Simulation summary

Q: What does r2SCAN give for the neutral Ni vacancy ($\mathrm{V_{Ni}}$) (site 1 of 2) in Ni$_{2}$GaGeO$_{6}$ (space group No. 146) (40 atoms per supercell)?
A: The mean density of states in a window of roughly ±0.4 eV centred on E$_{F}$ is 0.153 states/eV per atom, the spin polarization near the Fermi level is 99.19 %, the cell spin magnetic moment is 8 Bohr magnetons and the largest local magnetic moment (spin contribution) is 1.395 Bohr magnetons.

Task: estimate the optPBE-vdW result for a Si atom occupying an In lattice site ($\mathrm{Si_{In}}$) in B1 InAs (1 of 16 replaced) (remark: doubtful).
Answer: mean density of states in a window of roughly ±0.4 eV centred on E$_{F}$ 0.548 states/eV per atom

Task: estimate the optB88-vdW result for the (10-10) surface of Pd6Ge2Sb (space group P-62m) (6.2 Å film) (remark: doubtful: it includes the strain energy of another functional's geometry).
Answer: surface energy per unit area 1.43 J/m²

Q: What does r2SCAN+SOC give for a Pt atom occupying an Ag lattice site ($\mathrm{Pt_{Ag}}$) in Sr$_{6}$AgCu (space group No. 163) (1 of 4 replaced) (remark: doubtful: it includes the strain energy of another functional's geometry)?
A: The substitutional energy is -1.73 eV.

Task: estimate the MACE-MPA-0+D3(BJ) (machine-learned potential) result for a neutral Ca antisite on the Ru site ($\mathrm{Ca_{Ru}}$) in CaRu$_{2}$O$_{6}$ (space group No. 162) (27-atom supercell, referenced to the pure elements).
Answer: defect formation energy -3.33 eV

Q: What does PBEsol give for Ga$_{4}$Al$_{4}$ON$_{7}$ (space group No. 8) (two dopants in close proximity) (remark: doubtful)?
A: The defect–defect interaction energy (negative if attractive) is 0.249 eV.

Q: What does PBEsol give for As substituting for N (site 2 of 2) in Ta2N (space group P-31m) (1 in 9)?
A: The mean density of states in a window of roughly ±0.4 eV centred on E$_{F}$ is 0.400 states/eV per atom.

Task: estimate the r2SCAN result for V$_{6}$IrAu (space group No. 200).
Answer: calculated band gap E$_{g}$ 0.00 eV

Task: estimate the r2SCAN result for the neutral Zn vacancy ($\mathrm{V_{Zn}}$) (site 5 of 5) in BeCd$_{2}$Zn$_{5}$Te$_{8}$ (space group No. 160) (48-atom supercell, referenced to the pure elements).
Answer: defect formation energy 2.62 eV

Task: estimate the r2SCAN result for a Ca atom occupying a Cu lattice site ($\mathrm{Ca_{Cu}}$) in chalcopyrite CuGaS$_{2}$ (space group No. 122) (1 of 10 replaced).
Answer: lattice parameter a 5.397 Å, c lattice constant 10.64 Å, ⟨d$_{NN}$⟩ (dopant site, 4-fold coordination) 2.647 Å and change in cell volume per atom 4.255 %

Q: What does r2SCAN give for ordered Ba$_{1.5}$Sr$_{1.25}$Ca$_{0.25}$Mg (space group No. 12)?
A: The calculated band gap E$_{g}$ is 0.00 eV.

Task: estimate the RPA@r2SCAN result for Sc$_{2}$PN (space group No. 123).
Answer: ΔH$_{mix}$ relative to ScN (Fm$\bar{3}$m) and ScP (Fm$\bar{3}$m) 432.3 meV per atom

Task: estimate the r2SCAN-L result for a Pt atom occupying an Ir lattice site ($\mathrm{Pt_{Ir}}$) in SrIr$_{2}$Ge$_{2}$ (space group No. 139) (1 of 10 replaced) (remark: doubtful: it includes the strain energy of another functional's geometry).
Answer: substitutional energy -0.05 eV

Q: What does r2SCAN give for a S atom occupying an O lattice site ($\mathrm{S_{O}}$) (5-fold site) in Sr$_{2}$CrNbO$_{6}$ (space group No. 12) (1 of 18 replaced) (remark: not the ground state)?
A: The cell spin magnetic moment is 9 Bohr magnetons and the largest local magnetic moment (spin contribution) is 2.512 Bohr magnetons.

Task: estimate the WC result for MgIn$_{2}$(010) (space group No. 8) (10.0 Å thick layer).
Answer: E$_{vac}$ − E$_{F}$ 3.52 eV

Q: What does r2SCAN give for ordered Mg$_{0.4}$Cd$_{0.6}$S$_{0.8}$Se$_{0.2}$(11$\bar{2}$0) (space group No. 160) (8.2 Å thick layer)?
A: The calculated band gap E$_{g}$ is 2.51 eV.